Q: What does HSE06 hybrid DFT give for Se substituting for P in Zn2SnSiP4 (I-4) (1 in 16)?
A: The theoretical gap between filled and empty levels is 0.000 eV.

Q: What does HLE16 give for Ta substituting for Ti in perovskite CaTiO₃ (Pnma) (doped with 25% tantalum)?
A: The theoretical gap between filled and empty levels is 0.000 eV.

Q: What does DD-r2SCANH give for Li substituting for Mg in MgC₂O₄ (P2₁/c) (1 in every 4 substituted)?
A: The theoretical gap between filled and empty levels is 4.191 eV, the net spin moment of the cell is 1 μB and the largest spin moment on one atom is 0.129 μB.

Q: What does vdW-DF3-opt1 give for Bi substituting for Te (site 2 of 3) in CdHg₃Te₄ (Pmn2₁) (1 in every 16 substituted)?
A: The theoretical gap between filled and empty levels is 0.000 eV.

Task: estimate the GGA-PBEsol result for neutral P on the In site (site 3 of 5) in In₅AlP₃Sb₃ (Cm) (supercell size: 36 atoms).
Answer: theoretical gap between filled and empty levels 0.152 eV

Q: What does SCAN+rVV10 give for Rh substituting for Ge in Ag₂GeS₃ (Cm) (1 in every 6 substituted)?
A: The theoretical gap between filled and empty levels is 0.000 eV.

Task: estimate the HSE06 hybrid DFT result for neutral interstitial Cu in CrF₅ (C2/c) (supercell size: 36 atoms).
Answer: theoretical gap between filled and empty levels 0.485 eV, net spin moment of the cell 11 μB and largest spin moment on one atom 1.669 μB

Task: estimate the DFT-LDA result for Co substituting for Hg in stannite Cu₂HgSnTe₄ (1 in every 4 substituted).
Answer: theoretical gap between filled and empty levels 0.000 eV

Q: What does r2SCAN meta-GGA give for In substituting for Cd in CdHg₃STe₃ (Amm2) (1 in every 4 substituted)?
A: The theoretical gap between filled and empty levels is 0.000 eV.

Q: What does HSE06 hybrid DFT give for neutral Ta on the Ga site in TaRhCuGa (F-43m) (supercell size: 32 atoms)?
A: The theoretical gap between filled and empty levels is 0.000 eV.

Task: estimate the HSE06 hybrid DFT result for Ga substituting for Ge in HfGeS (P4/nmm) (1 in every 8 substituted).
Answer: theoretical gap between filled and empty levels 0.000 eV

Q: What does HSE06 hybrid DFT give for a neutral Cd-site vacancy (site 5 of 7) in Cd₇SnS₂Se₆ (P1) (supercell size: 32 atoms)?
A: The theoretical gap between filled and empty levels is 0.000 eV.

Q: What does r2SCAN meta-GGA give for Mn substituting for Zn in stannite Cu₂ZnGeSe₄ (1 in every 4 substituted)?
A: The theoretical gap between filled and empty levels is 0.071 eV.

Q: What does LC-ωPBE give for a neutral F vacancy (site 3 of 3) in PdAg2F5 (P-1) (32-atom cell)?
A: The theoretical gap between filled and empty levels is 7.579 eV, the net spin moment of the cell is 1 μB and the largest spin moment on one atom is 0.700 μB.

Q: What does r2SCAN meta-GGA give for Cd substituting for In (site 6 of 6) in ZnIn₆GeN₈ (Pm) (1 in every 12 substituted)?
A: The theoretical gap between filled and empty levels is 0.000 eV.

Q: What does GGA-PBEsol give for neutral Sb on the In site (next to 4 As) in In₂Al₄As₃Sb₃ (P3m1) (supercell size: 48 atoms)?
A: The theoretical gap between filled and empty levels is 0.000 eV.